We ran PBE+U on the (010) surface of TiGeO4 [Cmmm, no. 65] (film thickness 9.6 Å) and found that its EA is 6.2 eV.
When the (11-20) surface of ordered Ge0.5SiSn0.5C [P3m1, no. 156] (film thickness 5.2 Å) is calculated with PBEsol, the EA is 4.5 eV.
When the (11-20) surface of Ga2AlAs2Sb [P3m1, no. 156] (film thickness 8.3 Å) is calculated with r2SCAN, the EA is 4.0 eV.
We ran PBE0@PBE on a sheet of AgSbBr4 [P2/m] (1 layer) and found that its EA is 4.0 eV.
When a sheet of BiSbS3 [C2/m, no. 12] (2 monolayers) is calculated with PBE+D3, the EA is 4.8 eV.
When ZnTe (zincblende, F-43m) is measured, the electron affinity is 3.53 eV. We ran HSE06@PBE on the (110) surface of ZnTe (zinc telluride) (film thickness 17.5 Å) and found that its EA is 3.5 eV.
When the (311) surface of diamond cubic Si [Fd-3m] (9.8 Å film, hydrogen-capped) is calculated with rSCAN, the EA is 3.7 eV.
We ran HSE03 on the (010) surface of yttrium scandium nitride (YSc2N3) [Immm, no. 71] (film thickness 9.3 Å) and found that its EA is 2.8 eV.
We ran r2SCAN on the (010) surface of cotunnite-type CaH2 [Pnma] (8.9 Å film) and found that its EA is 0.9 eV.
When the (11-20) surface of ordered Cd0.5Hg0.5Te [P3m1, no. 156] (film thickness 9.2 Å) is calculated with PBEsol, the EA is 4.0 eV.
We ran r²SCAN+D3(BJ) on the (11-20) surface of ordered In0.6Ga0.4P0.6As0.4 [R3m, no. 160] (film thickness 6.1 Å) and found that its EA is 4.7 eV.
When the (10-10) surface of MgZn5O6 [P31m] (4.9 Å film) is calculated with PBE, the EA is 4.3 eV.